DFT results

When Al substituting for Si (10-fold site) in PtNi3Ge2Si2 in P4mm (under -1% of biaxial strain in the (001) plane, 12.5% Al) is calculated with DFT (PBE), the lattice constant a is 3.276 Å, the lattice constant c is 9.901 Å, the mean distance from the doped site to its 10 nearest neighbours is 2.631 Å and the change in volume per atom is 0.321 %.